Computed values

Crystal; Space group; Case; Theory; Remark; Result
methylated amorphous SiO2 (a model of SiOCH), with 2.8 Si-CH3 and 1.4 OH per nm²; -; "RuO4 adsorbed on a full inhibitor layer of bis(dimethylamino)dimethylsilane (bound by SiMe2(NMe2)2 + H* → SiC4H12N* + C2H7N; 0.7 per nm²), 1.45 nm² cell, gas at 10 Pa"; transition-state theory on r2SCAN+rVV10; "not checked against measurements; one patch of a glass that a learned potential made; the slab may have a lower form; with estimated vibrations"; log₁₀ of the equilibrium fractional surface coverage of the undissociated molecule at 250 °C, reactions excluded -6.8
HfF4(s); C2/c; etch reaction HfF4(s) + 3 Hacac(g) → HfF(acac)3(g) + 3 HF(g); ωB97M-V//r2SCAN+rVV10; only r2SCAN+rVV10 has a lab check's verdict; overall reaction energy per removed atom 2.21 eV
In-substituted GaN in the layered hexagonal phase, kept flat, with In at 33.3% cation-site occupancy; -; film constrained in plane to the (0001) net of the wurtzite phase, equibiaxial strain 0%, alloy modeled by one Ga32In16N48 SQS; r2SCAN+rVV10; -; "average Bader charge per Ga atom 1.67 e; average Bader charge per In atom 1.63 e; average Bader charge per N atom -1.65 e"
Ru(0001), with a quarter layer of O in hcp hollows (2×2); -; "surface Ru atom (bonded to H and 9 Ru, and to Si of the adsorbate; 1.2 Å below the adsorbate-free surface's top heavy atom) beside reacted SiH2Cl2 (split into ClHSi (on O and Ru), H (on Ru) and Cl (on Ru)), coverage 0.99 per nm²"; r2SCAN ΔSCF on r2SCAN+rVV10 geometries; "its lab check passed, but had no case like this; other products may be lower"; "BE(Ru 3d5/2) relative to the Fermi edge with single-line experimental calibration 279.75 eV; binding energy offset of the ruthenium 3d5/2 photoemission peak from the substrate's own peak -0.24 eV; Ru 3d5/2 initial-state shift vs. the substrate line -0.34 eV; relaxation contribution to the Ru 3d5/2 chemical shift with respect to the substrate peak 0.10 eV"
gaseous CdO; -; name: cadmium monoxide; PBE0-D3(BJ)//ωB97X-D3(BJ); not checked against measurements; first VDE of the corresponding monoanion 1.85 eV
gas-phase reaction TiCp2Cl2 → TiCpCl2 + Cp; -; -; ωB97M(2)//PBE0-D3(BJ); not checked against measurements; bond-breaking enthalpy at 298 K 266.5 kJ/mol
amorphous Si3N4 with 4.3 NH2 and 4.3 NH per nm²; -; reaction N-H* + Ru(dmbd)(CO)3 → N-Ru(CO)3(dmbd·H)* (Ru(dmbd)(CO)3 = tricarbonyl(2,3-dimethylbutadiene)ruthenium), 1.16 nm² cell; rev-vdW-DF2//r2SCAN+rVV10; "not checked against measurements; its edge-sharing tetrahedra may be unusually reactive; one patch of a glass that a learned potential made; the slab has a lower form"; reaction energy to the adsorbed products, relative to the separated reactants 0.65 eV
Rh (metallic rhodium); Fm-3m, #225; N atoms randomly occupying interstitial sites, c = 2.9/100 per lattice site; LDA on PBEsol geometries; -; DOS at E_F 1.3 states/(eV atom)
hydroxylated monoclinic HfO2(-111), with 2.3 terminal OH and 2.3 bridging OH per nm²; -; "C atom (in C8H13HfO; bonded to 3 H and O) of the adsorbed product of the step O-H* + Hf(MeCp)2Me(OMe) → O-Hf(MeCp)Me(OMe)* + MeCpH, coverage 0.76 per nm²"; r2SCAN on r2SCAN+rVV10 geometries; the product may have lower forms; "Q_Bader of C (ground state) 0.45 e; final-state partial charge on C from Bader analysis, including the charge of the core hole -0.59 e; extra electrons in the adsorbate's Bader volumes with the core hole relative to the ground state (overestimate of charge transfer) 0.16"
BN; F-43m; interstitial Al, charge +3, no free-carrier scattering, 1e20 defects/cm³; r2SCAN + T-matrix and Boltzmann transport; "this method missed its lab check on dopants that give free carriers; the defect's scattering is probably a little low"; "avg. phonon-defect scattering rate (ΔIFC only, f = 3 THz) 0.42 ns⁻¹; avg. phonon-defect scattering rate (ΔIFC only, f = 4 THz) 1.3 ns⁻¹; avg. phonon-defect scattering rate (ΔIFC only, f = 6 THz) 7.2 ns⁻¹; avg. phonon-defect scattering rate (ΔIFC only, f = 8 THz) 25 ns⁻¹; avg. phonon-defect scattering rate (ΔIFC only, f = 12 THz) 230 ns⁻¹; avg. phonon-defect scattering rate (ΔIFC only, f = 16 THz) 270 ns⁻¹"
low-density a-InGaZnO4 model with ρ = 4.75 g·cm⁻³; -; "O atom (bonded to 1 In, 1 Ga and 1 Zn; 3.93 Å from the defect) at interstitial H (charge +1; as a hydroxyl; nearest metals Ga at 2.2 Å, Zn at 2.3 Å, Zn at 2.4 Å, In at 3.1 Å and Ga at 3.1 Å)"; r2SCAN; "such values missed their lab check; a learned potential made the glass; includes a lasting rearrangement of the glass"; "oxygen-17 quadrupolar coupling C_Q 4.28 MHz; electric field gradient asymmetry parameter 0.62"
zinc blende GaN with La on 4.17% of the cation sites; -; stress-free, one quasi-random Ga46La2N48 cell; LDA; not checked against measurements; lattice parameter a 4.499 angstrom
WO2I/W(110) adsorption system; -; -; detailed balance with unit sticking on RPBE//rev-vdW-DF2; "the same calculation in rev-vdW-DF2 missed its lab check on binding energies; some starts fell apart, so it may be short-lived"; "log10 of the rate constant for desorption in s⁻¹ at 200 °C -21.1; log10 of the rate constant for desorption in s⁻¹ at 300 °C -14.1; log10 of the rate constant for desorption in s⁻¹ at 400 °C -9.3"
N penetration TS at NiAl(110) (Al/Ni-terminated); -; 1.4 × 10¹⁴ N atoms/cm², between the preferred subsurface site in the top 2.15 Å and the preferred site 2.15–4.3 Å deep; rev-vdW-DF2; -; "maximal displacement magnitude among host atoms 0.35 angstrom; lattice distortion energy of the host 1.01 eV"
4H-SiC(0001), with one F on each top Si atom; -; etch step (*C)3SiF + H(g) → Si-H-C, with the radical bridging the two atoms whose bond has parted (H• breaking the Si-C back bond, from the C side), 0.98 nm² cell; r2SCAN+rVV10; on the hexagonally stacked one of this polytype's two terraces; product C-H bond length (new bond) 1.22 angstrom
near-interface oxygen vacancy in a-Al2O3/a-SiO2; -; 2.1 Å into the a-Al2O3 layer from interface 2, bonded to 3 Al, E_F at E_V(a-Al2O3), reference: O2 molecules; r2SCAN; "one site in one model; not checked against measurements"; "formation energy, charge state 0 5.86 eV; formation energy, charge state -1 10.10 eV; formation energy, charge state -2 14.45 eV"
In-Ga-Zn oxide (amorphous, 1:3:6 metal atomic ratio); -; 84 O atoms, undefected host, quenched structure no. 3; r2SCAN; "not checked against measurements; a learned potential made the glass"; "initial-state O 1s XPS shift (std. dev. over atoms) 0.32 eV; lowest initial-state O 1s BE shift relative to the site average -0.68 eV; maximum initial-state O 1s CLS (site BE minus the atoms' mean BE) 1.12 eV"
the coincidence interface of Mo(110) with two sheets of graphene; -; matched at 16:22 surface cells, rotated by 6.2°, graphene strained by -0.1% and -2.6%; r2SCAN; "this method missed its lab check; an idealized interface; a lower structure may exist"; adhesion work 0.40 J m-2
TaN (tantalum mononitride); P-6m2, #187; neutral nitrogen monovacancy (V_N), μ_N taken from the elemental phase; r2SCAN; not checked against measurements; E_form 5.1 eV
bare TiN(100); -; "reaction toluidine → C7H8N* + H* (by N-H scission, with the H going to the surface's N; toluidine = p-toluidine), 1.16 nm² cell, gas at 10 Pa"; transition-state theory on rev-vdW-DF2//r2SCAN+rVV10; "this method missed its lab check on sticking probabilities; the product can fall back, so it assumes a further step that takes 1 s; with estimated vibrations"; "log10(net TOF / s⁻¹) at 150 °C, without competing reactions -8.3; log10(net TOF / s⁻¹) at 250 °C, without competing reactions -9.0; log10(net TOF / s⁻¹) at 350 °C, without competing reactions -9.8; log10(net TOF / s⁻¹) at 450 °C, without competing reactions -10.4"
an isolated pair of neutral H and Ba atoms; -; lowest electronic state found, spin-unrestricted; scalar-relativistic r2SCAN; -; "number of excess majority-spin electrons at a distance of 0.05 Å 3; number of excess majority-spin electrons at a distance of 0.07 Å 3; number of excess majority-spin electrons at a distance of 0.2 Å 1; number of excess majority-spin electrons at a distance of 0.25 Å 1; number of excess majority-spin electrons at a distance of 0.3 Å 1; number of excess majority-spin electrons at a distance of 0.35 Å 1"
Mo (molybdenum); Im-3m, #229; F_Mo–O_i pair (with F off-center), 108-site supercell, F–O distance 2.43 Å, no shared host neighbors, F coordinated by 5 Mo and O by 5 Mo; r2SCAN; -; minimum O-Mo distance 2.03 angstrom
acid dissociation [CrO2Cl(OH)] ⇌ [CrO3Cl]⁻ + H⁺ in water; -; -; LC-ωPBE-D3(BJ)/SMD//B3LYP-D4 with no outer waters and a literature proton hydration energy; "the same calculation in ωB97M-V/SMD missed its lab check; the method's mean absolute error on like measurements is 4.1 log units"; pKa value at 25 °C -7.3
second intermediate in the aqueous cleavage of the Ta-O bond of TaO(OH)2-OTaO(OH)2 (a cluster model of Ta2O5) by H2O2 (keeping its O-O bond); -; "3 further explicit waters, etchant at 1 mol/L, a path on which the metal first binds the new group; at this point: with the bond whole and a new group other than water on the metal"; B3LYP-D4/C-PCM; -; Ta-O bond distance (bond to the leaving group) 1.921 angstrom